Compound, Symmetry, Case, measured, Functional, Result
trigonal NbTl3O4, "P-3, no. 147", -, -, DFT (r2SCAN), electronic permittivity by r2SCAN 4.59
monoclinic K2NbO4H, "Pc, no. 7", -, -, PBE0, volume 14.1 Å³/atom
monoclinic Ta2KRbO6, "Cm, no. 8", -, -, PBE0, magnetic moment 0.00 μB/atom
(NH4)2CuBr3, Pnma, -, -, hybrid DFT (HSE06), theoretical least direct gap 3.56 eV
defect chalcopyrite Ga2HgSe4, -, -, -, DFT (r2SCAN), formation energy -0.61 eV/atom
monoclinic ThCBr, "C2/m, no. 12", -, -, r²SCAN+rVV10, ratio of the second-greatest to the greatest of the three principal plasma energies 0.86
monoclinic RbSbO2, "C2/c, no. 15", -, -, hybrid DFT (HSE06), theoretical band gap 3.13 eV
monoclinic SnGaIn3, "P2_1/m, no. 11", "wavelength: 633, thickness: 10", -, "r²SCAN, from the optical spectrum", plasma energy of the free electrons 7.82 eV
hexagonal AlInTi4C2, "P-6m2, no. 187", -, -, DFT (r2SCAN), magnetic moment 0.00 μB/atom
CaZr3As4, Pm-3m, -, -, DFT (r2SCAN), phonon-limited resistivity at 300 K along the best direction in r2SCAN 35.35 μΩ cm; ratio of the highest to the lowest resistivity by direction in r2SCAN 1; phonon-limited resistivity at 77 K by Ziman's formula in r2SCAN 6.28 μΩ cm; rise of the phonon-limited resistivity with temperature at 300 K in r2SCAN 0.35 % per K; Drude lifetime of the electrons at 300 K 6.5 fs; plasma energy in r2SCAN 4.62 eV
trigonal IrO2, "P-3m1, no. 164", -, IrO2 (P42/mnm): formation enthalpy -249.4 kJ/mol, vdW-DF3-opt2, formation energy -0.68 eV/atom
tetragonal SnTe2, "I4/mcm, no. 140", -, -, r²SCAN+rVV10, formation energy -0.11 eV/atom
MgGeN2, I-42d, -, -, hybrid DFT (HSE06), formation energy -0.60 eV/atom
tetragonal AlGdEuO4, "I4mm, no. 107", -, -, DFT (r2SCAN), largest atomic moment 6.81 μB; magnetisation 0.00 T; size of the spin polarisation at Fermi level 76 %
orthorhombic Pb2IBr2Cl, "Pmc2_1, no. 26", -, -, optB88-vdW, density 6.46 g/cm³
defect chalcopyrite In2HgTe4, -, -, "band gap 0.86 eV (defect chalcopyrite, 298 K, structure assignment uncertain)", hybrid DFT (HSE06), theoretical band gap 1.29 eV
cubic LaBaSbSe, "F-43m, no. 216", -, -, DFT (r2SCAN), electron effective mass 0.36 m_e
hexagonal Sr7H12Br2, "P-6, no. 174", -, -, DFT (r2SCAN), "largest coupling of a longitudinal thickness vibration 0.2 %; largest longitudinal piezoelectric strain coefficient 2.3 pC/N; largest longitudinal piezoelectric stress coefficient 0.12 C/m²; largest transverse coefficient e31,f of a clamped film 0.15 C/m²; largest longitudinal piezoelectric voltage coefficient 27.2 mV m/N; largest harvesting figure e31,f²/ε 0.3 GPa"
cubic YRbCs2F6, "Fm-3m, no. 225", -, -, hybrid DFT (HSE06), theoretical least direct gap 8.44 eV
CsMgBr3, P63/mmc, -, -, r²SCAN+rVV10, density 4.14 g/cm³; energy above competing phases -39 meV/atom; cohesive energy 3.32 eV/atom
Sr4H4I3Br, P3m1, -, -, r²SCAN+rVV10, formation energy -1.30 eV/atom
tetragonal LaOF, P4/nmm, -, -, DFT (r2SCAN), magnetic moment 0.00 μB/atom
tetragonal Ca2Na, "I4/mmm, no. 139", -, -, PBEsol with the coupling to phonons, Sommerfeld coefficient γ 5.87 mJ/(mol K²)
trigonal Ca2SBr2, "P-3m1, no. 164", -, -, DD-RSH-CAM with spin-orbit coupling, theoretical excess of the least direct gap over the band gap by DD-RSH-CAM 0.84 eV